Simulation summary

According to r2SCAN meta-GGA, CsGaH4 (space group P42/nmc) has an absolute value of the nuclear quadrupole coupling constant of gallium of 0.255 MHz, a highest Ga NQR frequency of 0.127 MHz, a hydrogen electric field gradient (V_zz) of 0.97 ×10²¹ V/m², a H quadrupolar asymmetry parameter η_Q of 0.00, an absolute value of the nuclear quadrupole coupling constant of hydrogen of 0.067 MHz and a highest H NQR frequency of 0.050 MHz. At the r²SCAN+rVV10 level, Nb2MoTe6 (space group C2/m) shows a niobium 4d density of states at the Fermi energy per eV per niobium atom of 0.37, a molybdenum 4d density of states at the Fermi energy per eV per molybdenum atom of 0.50, a tellurium 5s density of states at the Fermi energy per eV per tellurium atom of 0.007 and a tellurium 5p density of states at the Fermi energy per eV per tellurium atom of 0.22. According to r²SCAN+rVV10, SiCl2 (space group Pnma) has a 3p orbital population per Si atom (occupied states) of 2.3, a 3p orbital population per Cl atom (occupied states) of 5.3 and a barycentre of the filled part of the Cl 3p band referenced to the valence band edge E_v of -3.43 eV. According to r²SCAN+U, Sr3Mn2ScO9 (space group P-3m1) has a formation energy per atom of -2.8 eV/atom. At the r2SCAN meta-GGA level, Nb3VGa2C2 (space group P3m1) shows a first-neighbor distance r(V–C) of 2.05 Å, a first-neighbor distance r(Nb–C) of 2.17 Å, a first-neighbor distance r(V–Ga) of 2.70 Å and a first-neighbor distance r(Nb–Ga) of 2.82 Å. According to r2SCAN meta-GGA, Y6ScIn2 (space group C2/m) has a 4d orbital population per Y atom (occupied states) of 2.0, an Y 4d-band center vs. E_F (occupied states) of -1.10 eV, a 3d orbital population per Sc atom (occupied states) of 1.7, a Sc 3d-band center vs. E_F (occupied states) of -1.09 eV, a 5s orbital population per In atom (occupied states) of 1.2 and an In 5s-band center vs. E_F (occupied states) of -5.72 eV. At the r²SCAN shifted to the HSE06 gap level, LaSbF8 (space group P21/m) shows a refractive index at 589 nm normal to the ab plane of 1.48, a refractive index n_a at 589 nm of 1.49 and a n (E ∥ b, λ = 589 nm) of 1.51. At the r2SCAN meta-GGA level, Ni3Ru2Ir4 (space group C2/m) shows an average partial charge on nickel by Bader partitioning of 0.21 e, an average partial charge on ruthenium by Bader partitioning of 0.25 e and an average partial charge on iridium by Bader partitioning of -0.28 e.